First-principles data

Calculations on SnZr₂ (I4/mcm, no. 140) with DFT (PBEsol) yield a lowest optical phonon at the zone centre (negative if imaginary) of 72.63 cm⁻¹. With DFT-LDA, we obtain for CsRb2I3 (P-3m1) a lowest optical phonon at the zone centre (negative if imaginary) of 43.77 cm⁻¹.